DFT results

RbNaTiGeO₅ (Cmme)
functional: r2SCAN
heat of formation: -2.32 eV/atom

CoSc₅S₄ (I4/m), (001) surface
functional: r2SCAN
adsorption energy of the undissociated NH₃ molecule with the r²SCAN meta-GGA: -0.99 eV